Computed values

compound & symmetry & case & method & remark & result \\
\hline
Cd2MnS3 & P6_3mc & +1% equibiaxial strain in (11-20) & DFT-HSE06 & not the ground state & a-axis lattice constant 4.144 angstrom; unit-cell parameter c 20.21 angstrom; crystallographic density Dx 4.197 g/cm³; average distance from each atom to its closest neighbor 2.505 angstrom; shortest Cd–neighbor distance in the first coordination shell 2.542 angstrom; longest Cd bond length in the first coordination shell 2.562 angstrom \\
LaYO2H2 & P-4m2 & - & DD-RSH-CAM & - & calculated minimum vertical band gap 5.673 eV \\
ordered K1.5Na0.5N2Cl & Cm & - & DFT-r2SCAN & - & average distance from K to its 8 nearest neighbors 2.981 angstrom; average distance from Na to its 8 nearest neighbors 2.824 angstrom \\
Ta4Mo & R-3m & ε_[11-20] = +0.75%, uniaxial & SevenNet-l3i5 (machine-learned potential) & - & mean atomic volume 18 A^3/atom \\
AuInTeSe & P1 & - & DFT-r2SCAN & - & me* 0.40 m_e \\
ScZrV2Bi2 & I4mm & on the lattice of ScZrV2Sb2 & DFT-r2SCAN & without LO-TO splitting & top zone-centre optical mode 292 cm^-1 \\
La2Zn2AsSbO2 & P4mm & ε_biax = +2.4% in the (001) plane, all other strains zero & r2SCANh & - & calculated minimum vertical band gap 0.955 eV \\
Li2SnI6 & R-3 & - & r2SCAN+rVV10+SOC & - & me* 1.30 m_e \\